Compound, Space group, System, Functional, Remark, Result
gaseous SeOBr⁻, -, anion of: bromooxoselenium, ωB97M-V//ωB97X-D3(BJ), a ground state's spin is unsure, ground state multiplicity M 3
4H-carborundum, -, point defect Mn_i, r2SCAN with HSE06 band edges, a lower state may be missing; a further charge may be stable, highest thermodynamically stable charge state 2 e; lowest stable charge state q -1 e
(O2)_i in a-InZnO (In:Zn = 2:1), -, "at a site beside a void where it rests at charge 0 as a triplet O2 molecule, with O bonded to Zn at 2.20 Å, and O bonded to Zn at 2.22 Å", r²SCAN, "a learned potential made the glass; not checked against measurements, and a related check on crystals missed; one site in one model", trap depth E_c − E_t (0/-2) 0.47 eV
MgAg2Zn, Fm-3m, -, HSE06, not checked against measurements, ballistic conductance per unit area across the (001) plane 0.853 ×10¹⁵ S/m²; ballistic conductance per unit area across the (110) plane 0.838 ×10¹⁵ S/m²; ballistic conductance per unit area across the (111) plane 0.879 ×10¹⁵ S/m²; orientation-averaged ballistic conductance per unit area 0.855 ×10¹⁵ S/m²
Pca2₁ HfO2, -, "(011) film at -3% biaxial strain, uniform polarization reversal through the tetragonal structure", r2SCAN+rVV10, this method missed its lab check; real films switch at far lower fields, "theoretical intrinsic coercivity from the steepest slope of the polarization-reversal path, forward 18.0 MV/cm; E_c (intrinsic, max. path slope, backward) 18.1 MV/cm"
a shorted capacitor of tetragonal (P4mm) PbTiO3 (001) between Pt(001) electrodes, -, "17 cation planes thick, ending in PbO, fcc Pt strained to fit the film, abrupt single-domain model, with Ca in place of all the outermost cations at its top interface, polarized toward the top interface, planes counted from the interface that the polarization points away from", r2SCAN+rVV10, not checked against measurements, out-of-plane polar cation–anion displacement in cation layer 13 0.26 Å; out-of-plane polar cation–anion displacement in cation layer 14 0.21 Å; out-of-plane polar cation–anion displacement in cation layer 15 0.25 Å; out-of-plane polar cation–anion displacement in cation layer 16 0.18 Å; out-of-plane polar cation–anion displacement in cation layer 17 -0.01 Å
wurtzite aluminium nitride, -, point defect Zn_Al, r²SCAN, -, "nearest-neighbour Zn–N distance, charge state 0 1.97 Å; off-centre displacement of the Zn atom at charge 0 0.06 Å"
zinc-blende gallium monophosphide, -, "point defect Zn_i, charge +2, no free-carrier scattering, 1e20 defects/cm³", HSE06 (partly with r2SCAN force constants) + T-matrix and Boltzmann transport, the same calculation in r2SCAN missed its lab check on dopants that give free carriers; the defect's scattering is probably a little low, κ_lat(200 K) 59.9 W/m·K; κ_lat(400 K) 33.0 W/m·K; κ_lat(600 K) 23.7 W/m·K
low-density amorphous InGaZnO4 (4.75 g/cm³), -, "O atom (bonded to 1 In, 2 Ga and 1 Zn; 3.90 Å from the defect) at interstitial H (charge +1; as a hydroxyl; nearest metals Zn at 2.5 Å, In at 2.6 Å, Zn at 2.6 Å, In at 2.8 Å and In at 3.0 Å)", HSE06 on r2SCAN geometries, such values missed their lab check; a learned potential made the glass, ¹⁷O quadrupolar coupling constant C_Q -3.54 MHz
"(Al, H) co-doped rutile TiO2 (1 Ti-site Al and 1 interstitial H in 8 f.u.)", -, "lowest arrangement found, (110) film at -2% biaxial strain, space group P1, the ideal rutile cell's axes a ≤ b", LDA, not checked against measurements, "unit-cell dimension a 4.425 Å; lattice constant b 4.613 Å; lattice constant c 2.855 Å; formula unit volume V_fu 29.11 Å^3; maximum absolute deviation of the lattice angles α, β, γ from 90° 2.4 °"
AlH2(CH3)(a) → AlH(CH3)(a) + H(a) on the Al-terminated (110) face of Al3Ta, -, -, rev-vdW-DF2, this method missed its lab check; the top lies below the separated reactants or products, "intrinsic activation energy of the surface step, from the adsorbed reactant 0.66 eV; transition-state energy relative to the gas-phase reactant -1.52 eV"
subsurface H interstitial in CoSi(100) (Co/Si termination), -, "1.3 H atoms/nm², most stable site 2.15 to 4.3 Å deep", BEEF-vdW on rescaled rev-vdW-DF2 geometries, the same calculation in rev-vdW-DF2 missed its lab check on pure metals; the clean slab may be magnetic, E_abs(H) vs. ½ H2(g) (exothermic if < 0) 0.97 eV